Computed values

AM05 gives V2PdCu (P4/mmm) (remark: without LO-TO splitting) a top zone-centre optical mode of 268 cm-1.
PBEsol predicts that Co3Ge2Se2 (R-3m) (constrained to the Co3Ge2S2 lattice) has a computed Eg of 0.0 eV.
PBEsol gives Ag2Zn3In3 (R32) a formation energy from the elements of 0.0 eV atom⁻¹.
r2SCAN predicts that Cu2In2SSe3 (P1) has an average volume per atom of 24 Å3/atom.